According to r2SCAN, Sc2TlN [P63/mmc] has an unscreened plasma frequency ω$_p$ from the r²SCAN functional of 4.34 eV, a r2SCAN resistivity of a square wire of width 8 nm at room temperature of 24.3 μΩ cm, an electron-phonon resistivity at 77 K in the Ziman approximation of 2.87 μΩ cm, a temperature coefficient of the phonon-limited resistivity at room temperature in r2SCAN of 0.40 % per K, a r2SCAN Drude scattering time τ at room temperature of 12.0 fs and a resistivity ratio of the least conductive to the most conductive direction at the r2SCAN level of 6.08.

At the r2SCAN level, Li$_5$Sb [#191] shows an unscreened plasma frequency ω$_p$ from the r²SCAN functional of 2.75 eV, a r2SCAN resistivity of a square wire of width 8 nm at room temperature of 48.8 μΩ cm, a phonon-limited resistivity at 77 K from the Ziman formula (r2SCAN) of 2.73 μΩ cm, a temperature coefficient of the phonon-limited resistivity at room temperature in r2SCAN of 0.39 % per K, a r2SCAN Drude scattering time τ at room temperature of 28.7 fs and a resistivity ratio of the least conductive to the most conductive direction at the r2SCAN level of 1.06.

At the r2SCAN level, ZrGeTe [#129] shows an unscreened plasma frequency ω$_p$ from the r²SCAN functional of 3.44 eV, a r2SCAN resistivity of a square wire of width 8 nm at room temperature of 40.5 μΩ cm, a phonon-limited resistivity at 77 K from the Ziman formula (r2SCAN) of 2.82 μΩ cm, a temperature coefficient of the phonon-limited resistivity at room temperature in r2SCAN of 0.37 % per K, a r2SCAN Drude scattering time τ at room temperature of 20.4 fs and an electrical resistivity anisotropy ratio (max/min) of 10.24.

According to r2SCAN, TlCoTe$_2$ [#164] has an unscreened plasma frequency ω$_p$ from the r²SCAN functional of 2.65 eV, a r2SCAN resistivity of a square wire of width 8 nm at room temperature of 81.2 μΩ cm, a phonon-limited resistivity at 77 K from the Ziman formula (r2SCAN) of 10.59 μΩ cm, a temperature coefficient of the phonon-limited resistivity at room temperature in r2SCAN of 0.35 % per K, a Drude transport lifetime τ$_{tr}$ at room temperature of 13.8 fs and a resistivity ratio of the least conductive to the most conductive direction at the r2SCAN level of 1.29.

According to r2SCAN, HfTaCN [R3m] has an unscreened plasma frequency ω$_p$ from the r²SCAN functional of 6.98 eV, a r2SCAN resistivity of a square wire of width 8 nm at room temperature of 29.5 μΩ cm, a phonon-limited resistivity at 77 K from the Ziman formula (r2SCAN) of 3.79 μΩ cm, a temperature coefficient of the phonon-limited resistivity at room temperature in r2SCAN of 0.393 % per K, a r2SCAN Drude scattering time τ at room temperature of 4.3 fs and an electrical resistivity anisotropy ratio (max/min) of 1.69.

According to r2SCAN, Ba$_2$NiSi$_3$ [#189] has an unscreened plasma frequency ω$_p$ from the r²SCAN functional of 2.71 eV, a r2SCAN resistivity of a square wire of width 8 nm at room temperature of 24.0 μΩ cm, a phonon-limited resistivity at 77 K from the Ziman formula (r2SCAN) of 9.15 μΩ cm, a temperature coefficient of the phonon-limited resistivity at room temperature in r2SCAN of 0.368 % per K, a r2SCAN Drude scattering time τ at room temperature of 12.5 fs and a resistivity ratio of the least conductive to the most conductive direction at the r2SCAN level of 11.43.

According to r2SCAN, Li$_5$In$_2$Al$_2$ [#164] has an unscreened plasma frequency ω$_p$ from the r²SCAN functional of 4.64 eV, a r2SCAN resistivity of a square wire of width 8 nm at room temperature of 34.8 μΩ cm, a phonon-limited resistivity at 77 K from the Ziman formula (r2SCAN) of 1.28 μΩ cm, a temperature coefficient of the phonon-limited resistivity at room temperature in r2SCAN of 0.39 % per K, a r2SCAN Drude scattering time τ at room temperature of 20.8 fs and a resistivity ratio of the least conductive to the most conductive direction at the r2SCAN level of 1.04.

At the r2SCAN level, SrLaH4 [P4/mmm] shows an unscreened plasma frequency ω$_p$ from the r²SCAN functional of 3.27 eV, a r2SCAN resistivity of a square wire of width 8 nm at room temperature of 55.4 μΩ cm, a phonon-limited resistivity at 77 K from the Ziman formula (r2SCAN) of 5.99 μΩ cm, a temperature coefficient of the phonon-limited resistivity at room temperature in r2SCAN of 0.41 % per K, a r2SCAN Drude scattering time τ at room temperature of 13.4 fs and a resistivity ratio of the least conductive to the most conductive direction at the r2SCAN level of 1.07.

According to r2SCAN, Zr$_2$TcAl [#123] has an unscreened plasma frequency ω$_p$ from the r²SCAN functional of 3.17 eV, a r2SCAN resistivity of a square wire of width 8 nm at room temperature of 42.3 μΩ cm, a phonon-limited resistivity at 77 K from the Ziman formula (r2SCAN) of 3.10 μΩ cm, a temperature coefficient of the phonon-limited resistivity at room temperature in r2SCAN of 0.371 % per K, a r2SCAN Drude scattering time τ at room temperature of 21.3 fs and a resistivity ratio of the least conductive to the most conductive direction at the r2SCAN level of 1.04.

At the r2SCAN level, Nb$_3$Au$_2$ [#139] shows an unscreened plasma frequency ω$_p$ from the r²SCAN functional of 4.29 eV, a r2SCAN resistivity of a square wire of width 8 nm at room temperature of 38.0 μΩ cm, a phonon-limited resistivity at 77 K from the Ziman formula (r2SCAN) of 4.44 μΩ cm, a temperature coefficient of the phonon-limited resistivity at room temperature in r2SCAN of 0.36 % per K, a r2SCAN Drude scattering time τ at room temperature of 9.3 fs and an electrical resistivity anisotropy ratio (max/min) of 1.47.

According to r2SCAN, CsRh$_2$Sb$_2$ [#139] has an unscreened plasma frequency ω$_p$ from the r²SCAN functional of 3.10 eV, a r2SCAN resistivity of a square wire of width 8 nm at room temperature of 39.9 μΩ cm, a phonon-limited resistivity at 77 K from the Ziman formula (r2SCAN) of 5.53 μΩ cm, a temperature coefficient of the phonon-limited resistivity at room temperature in r2SCAN of 0.35 % per K, a r2SCAN Drude scattering time τ at room temperature of 18.2 fs and an electrical resistivity anisotropy ratio (max/min) of 6.00.

At the r2SCAN level, Li$_3$H$_2$ [#166] shows an unscreened plasma frequency ω$_p$ from the r²SCAN functional of 3.67 eV, a r2SCAN resistivity of a square wire of width 8 nm at room temperature of 33.6 μΩ cm, a phonon-limited resistivity at 77 K from the Ziman formula (r2SCAN) of 0.84 μΩ cm, a temperature coefficient of the phonon-limited resistivity at room temperature in r2SCAN of 0.518 % per K, a r2SCAN Drude scattering time τ at room temperature of 24.1 fs and an electrical resistivity anisotropy ratio (max/min) of 3.83.

According to r2SCAN, NiAs-type TiSb [P63/mmc] has an unscreened plasma frequency ω$_p$ from the r²SCAN functional of 2.92 eV, a r2SCAN resistivity of a square wire of width 8 nm at room temperature of 24.9 μΩ cm, a phonon-limited resistivity at 77 K from the Ziman formula (r2SCAN) of 5.31 μΩ cm, a temperature coefficient of the phonon-limited resistivity at room temperature in r2SCAN of 0.37 % per K, a r2SCAN Drude scattering time τ at room temperature of 16.0 fs and an electrical resistivity anisotropy ratio (max/min) of 4.09.

According to r2SCAN, LaNi$_4$Ga [#187] has an unscreened plasma frequency ω$_p$ from the r²SCAN functional of 3.68 eV, a r2SCAN resistivity of a square wire of width 8 nm at room temperature of 23.1 μΩ cm, a phonon-limited resistivity at 77 K from the Ziman formula (r2SCAN) of 4.80 μΩ cm, a temperature coefficient of the phonon-limited resistivity at room temperature in r2SCAN of 0.36 % per K, a r2SCAN Drude scattering time τ at room temperature of 13.4 fs and an electrical resistivity anisotropy ratio (max/min) of 2.65.

According to r2SCAN, epsilon-Ti2N [P42/mnm] has an unscreened plasma frequency ω$_p$ from the r²SCAN functional of 3.94 eV, a r2SCAN resistivity of a square wire of width 8 nm at room temperature of 18.5 μΩ cm, a phonon-limited resistivity at 77 K from the Ziman formula (r2SCAN) of 1.48 μΩ cm, a relative temperature coefficient of the electron-phonon resistivity, d(ln ρ)/dT, at room temperature of 0.45 % per K, a r2SCAN Drude scattering time τ at room temperature of 13.6 fs and a resistivity ratio of the least conductive to the most conductive direction at the r2SCAN level of 2.91.

According to r2SCAN, La$_2$Ir$_2$Br [#187] has an unscreened plasma frequency ω$_p$ from the r²SCAN functional of 2.06 eV, a r2SCAN resistivity of a square wire of width 8 nm at room temperature of 128.5 μΩ cm, a phonon-limited resistivity at 77 K from the Ziman formula (r2SCAN) of 28.78 μΩ cm, a temperature coefficient of the phonon-limited resistivity at room temperature in r2SCAN of 0.35 % per K, a r2SCAN Drude scattering time τ at room temperature of 8.3 fs and an electrical resistivity anisotropy ratio (max/min) of 4.22.